{"compound": "a W vacancy near the interface of amorphous HfO2 on monolayer WS2", "system": "3.1 Å into the monolayer WS2 from interface 2, at a site bonded to 6 S", "method": "HSE06+D3(BJ)", "remark": "one site in one model; the carrier is trapped on other atoms nearby; not converged with the cell's size; this method missed its lab check", "transition level above valence band of monolayer WS2 (+2/+1) [eV]": 0.64, "transition level below conduction band of monolayer WS2 (+2/+1) [eV]": 1.43, "transition level above valence band of amorphous HfO2 (+2/+1) [eV]": 1.99, "transition level below conduction band of amorphous HfO2 (+2/+1) [eV]": 3.56, "transition level above valence band of monolayer WS2 (+1/-1) [eV]": 0.70, "transition level below conduction band of monolayer WS2 (+1/-1) [eV]": 1.37}